* MnIBr in #10: r²SCAN+rVV10 density 4.80 g/cm³, energy above competing phases 9 meV/atom, cohesive energy 3.14 eV/atom
* intermetallic Au₆In₃Pb in #164: r²SCAN+rVV10 density 13.32 g/cm³, energy above competing phases 40 meV/atom, cohesive energy 3.54 eV/atom, states at Fermi level 0.33 per eV per atom
* intermetallic OsAl₁₂ in #204: r²SCAN density 4.10 g/cm³, energy above competing phases 8 meV/atom, cohesive energy 4.10 eV/atom, states at Fermi level 0.25 per eV per atom
* CaMg₂F₆ (calcium magnesium fluoride) in #62: r²SCAN density 3.18 g/cm³, energy above competing phases 15 meV/atom, cohesive energy 5.15 eV/atom
* LaRu2Si2 in I4/mmm: r²SCAN density 7.38 g/cm³, energy above competing phases -106 meV/atom, cohesive energy 6.12 eV/atom, states at Fermi level 0.37 per eV per atom
* B2 AuCd in Pm-3m: r²SCAN density 13.65 g/cm³, energy above competing phases 5 meV/atom, cohesive energy 2.46 eV/atom, states at Fermi level 0.24 per eV per atom [observed: AuCd (trigonal, P31m): density = 14.02 g/cm³ (298 K, X-ray density, X-ray diffraction)]
* Ag₂Au₃S₅ (silver gold sulfide) in #12: r²SCAN density 7.11 g/cm³, energy above competing phases 22 meV/atom, cohesive energy 3.18 eV/atom
* PrRh₂P₂ (praseodymium rhodium phosphide) in #129: r²SCAN density 8.15 g/cm³, energy above competing phases 5 meV/atom, states at Fermi level 0.47 per eV per atom
* Ca₆ZrO₈ (calcium zirconium oxide) in #225: r²SCAN density 3.51 g/cm³, energy above competing phases 16 meV/atom, cohesive energy 6.06 eV/atom
* CaBeH₄ (calcium beryllium hydride) in #88: r²SCAN density 1.58 g/cm³, energy above competing phases 39 meV/atom, cohesive energy 2.96 eV/atom
* RbAuS (rubidium gold sulfide) in #63: r²SCAN+rVV10 density 6.04 g/cm³, energy above competing phases -29 meV/atom, cohesive energy 3.43 eV/atom
* BiCdO₂Cl in #12: r²SCAN+rVV10 density 6.49 g/cm³, cohesive energy 3.42 eV/atom
* Sr₂Ta₂O₇ (strontium tantalum oxide) in #74: r²SCAN density 7.10 g/cm³, cohesive energy 6.89 eV/atom
* BaGeSi₃O₉ in #173: r²SCAN density 3.85 g/cm³, energy above competing phases 47 meV/atom, cohesive energy 6.08 eV/atom
* MnNi₃Ga₃Si₂ (manganese nickel gallium silicide) in #8: r²SCAN density 7.23 g/cm³, energy above competing phases 134 meV/atom, cohesive energy 4.19 eV/atom, states at Fermi level 0.39 per eV per atom
* NiThN₂ (nickel thorium nitride) in #140: r²SCAN density 10.34 g/cm³, cohesive energy 6.11 eV/atom, states at Fermi level 0.234 per eV per atom